Calculated properties

At the r2SCAN+rVV10 level, a surface Hf atom (bonded to 5 O, and to O of the adsorbate; 2.4 Å below the adsorbate-free surface's top heavy atom) beside intact adsorbed CF3COOH on amorphous HfO2 with 6.7 OH per nm² (coverage 0.84 per nm²) (remark: one small patch, and a learned potential made the glass; at best metastable, as a reacted form is lower; a bond of the surface opens) shows a smallest bond length d(Hf–O) of 1.98 Å, a length of the longest hafnium–oxygen bond of 2.20 Å and a hafnium–oxygen bond distance to the adsorbate of 2.18 Å.